{"compound": "germanium", "space_group": "Fd-3m, no. 227", "system": "knocked-on germanium atom, bonded to 4 Ge, 144-atom cell at 0 K, kicked along [-0.04 -0.73 1], 35° from pointing at a bonded neighbour, on a line that passes 0.6 Å from the Ge atom 4.0 Å ahead", "method": "r²SCAN molecular dynamics", "remark": "not checked against measurements; from the kinematics of one head-on collision with a free atom", "minimum H ion energy to give the threshold recoil (for any lasting damage) [eV]": 909, "minimum He ion energy to give the threshold recoil (for any lasting damage) [eV]": 248, "minimum B ion energy to give the threshold recoil (for any lasting damage) [eV]": 109, "minimum F ion energy to give the threshold recoil (for any lasting damage) [eV]": 74.7, "minimum Ar ion energy to give the threshold recoil (for any lasting damage) [eV]": 53.6, "minimum As ion energy to give the threshold recoil (for any lasting damage) [eV]": 49.1}